First-principles data

Q: What does DFT (PBEsol) give for CuSbSe (space group Pnma) (remark: without LO-TO splitting)?
A: The highest phonon wavenumber at q = 0 (without LO–TO splitting) is 216 1/cm.

Q: What does PET-MAD-S 1.6 (machine-learned potential) give for Hf2NbGa (space group P4/mmm) (remark: without LO-TO splitting)?
A: The highest phonon wavenumber at q = 0 (without LO–TO splitting) is 194 1/cm.

Task: estimate the PET-OMat-S (machine-learned potential) result for Au6RhZr2 (space group C2/m) (remark: without LO-TO splitting).
Answer: highest phonon wavenumber at q = 0 (without LO–TO splitting) 191 1/cm

Q: What does DFT (PBEsol) give for Sn2In6Mg (space group P-3m1) (remark: without LO-TO splitting)?
A: The highest phonon wavenumber at q = 0 (without LO–TO splitting) is 140 1/cm.

Task: estimate the PET-OMat-S (machine-learned potential) result for Zr3Fe (space group P4/mmm) (remark: without LO-TO splitting).
Answer: highest phonon wavenumber at q = 0 (without LO–TO splitting) 195 1/cm

Task: estimate the DFT (PBEsol) result for Hf2As (space group P-62m) (remark: without LO-TO splitting).
Answer: highest phonon wavenumber at q = 0 (without LO–TO splitting) 285 1/cm

Task: estimate the Stillinger-Weber (force field) result for ordered Cd0.25Hg0.5Zn0.25S (space group I-42m) (remark: without LO-TO splitting).
Answer: highest phonon wavenumber at q = 0 (without LO–TO splitting) 418 1/cm

Q: What does DFT (PBEsol) give for ordered Mg0.2Zn0.8Zr (space group P4/mmm) (remark: without LO-TO splitting)?
A: The highest phonon wavenumber at q = 0 (without LO–TO splitting) is 275 1/cm.

Task: estimate the SevenNet-0 (machine-learned potential) result for Pt4Ca3Si2 (space group C2/m) (remark: without LO-TO splitting).
Answer: highest phonon wavenumber at q = 0 (without LO–TO splitting) 354 1/cm

Q: What does DFT (PBEsol) give for Na2PtS2 (space group Immm) (remark: without LO-TO splitting)?
A: The highest phonon wavenumber at q = 0 (without LO–TO splitting) is 354 1/cm.

Q: What does MACE-MPA-0 (machine-learned potential) give for FeNb2Ta3 (space group Cmmm) (remark: without LO-TO splitting)?
A: The highest phonon wavenumber at q = 0 (without LO–TO splitting) is 205 1/cm.

Q: What does SevenNet-0 (machine-learned potential) give for Al6MnSi2 (space group P-62m) (remark: without LO-TO splitting)?
A: The highest phonon wavenumber at q = 0 (without LO–TO splitting) is 315 1/cm.